{"compound": "zinc-blende AlN", "expt.": "a = 4.38 Å (zincblende); AlN (point group 6mm, P63mc): density 3.26 g/cm³", "method": "PBE", "calculated density [g/cm^3]": 3.194, "average nearest-neighbor distance ⟨d_NN⟩ [Å]": 1.906, "length of lattice vector a [Å]": 4.401, "average distance from the Al site to its 4 nearest neighbors [Å]": 1.906}
{"compound": "TiSnS4", "space_group": "P3m1, #156", "system": "-1.5% uniaxial strain along [11-20]", "method": "vdW-DF-C09", "remark": "doubtful: the gap is so narrow that the bands may be inverted", "m_h* (harmonic average over directions) [m_0]": 0.210}
{"compound": "ordered AlP0.5Sb0.5", "space_group": "R-3m, #166", "method": "LDA", "heat of formation [eV/atom]": -0.19}
{"compound": "WN", "space_group": "P63mc, #186", "system": "started as wurtzite", "method": "PBEsol", "DOS near E_F (about ±0.2 eV) [states/eV per atom]": 0.672, "average band velocity magnitude at E_F [10⁵ m/s]": 4.031, "energy relative to the P63mc phase [meV atom⁻¹]": 185.3}
{"compound": "Co3Ni3Sb2", "space_group": "P4mm, #99", "method": "PBEsol", "V/N [Å^3/atom]": 12.3}
{"compound": "4H-SnSe2", "space_group": "P63mc", "system": "-1.5% biaxial strain in the (0001) plane", "expt.": "unstrained SnSe2 (trigonal, P-3m1): density 6.01 g/cm³", "method": "PBE+D3(BJ)", "length of lattice vector a [Å]": 3.781, "c [Å]": 12.19, "calculated density [g/cm^3]": 6.089, "average nearest-neighbor distance ⟨d_NN⟩ [Å]": 2.716, "distance from selenium to the closest atom in its first coordination shell [Å]": 2.715, "longest Se bond length in the first coordination shell [Å]": 2.718}
{"compound": "MgFeTe2", "space_group": "P-4m2, #115", "method": "MACE-MPA-0 (machine-learned potential)", "remark": "not the ground state", "elastic stiffness c44 [GPa]": 18.52, "Poisson's ratio from the Hill-averaged bulk and shear moduli": 0.346, "polycrystalline longitudinal sound velocity [km/s]": 3.696, "polycrystalline transverse sound velocity [km/s]": 1.792, "θ_D from the mean sound velocity [K]": 190.2}
{"compound": "MnCoS", "space_group": "F-43m, #216", "method": "LDA", "heat of formation [eV/atom]": -0.20}
{"compound": "Ti3Mo3C4Si2", "space_group": "P3m1, #156", "system": "on the lattice of Ti3Ta3C4Si2", "method": "r2SCAN", "calculated energy band gap [eV]": 0.00}
{"compound": "Ti2Cd", "space_group": "I4/mmm, #139", "method": "PBE", "calculated energy band gap [eV]": 0.00}
{"compound": "GePtS2Se2", "space_group": "P3m1, #156", "method": "PBE+D3(BJ)", "length of lattice vector a [Å]": 3.590, "c [Å]": 21.57, "calculated density [g/cm^3]": 6.756, "average nearest-neighbor distance ⟨d_NN⟩ [Å]": 2.469, "distance from germanium to the closest atom in its first coordination shell [Å]": 2.471, "longest Ge bond length in the first coordination shell [Å]": 2.564}
{"compound": "SnSiO4", "space_group": "Cmmm", "method": "PBE", "length of lattice vector a [Å]": 6.328, "lattice parameter b [Å]": 6.506, "c [Å]": 2.979, "calculated density [g/cm^3]": 5.708, "average nearest-neighbor distance ⟨d_NN⟩ [Å]": 1.854, "distance from oxygen to the closest atom in its first coordination shell [Å]": 1.775}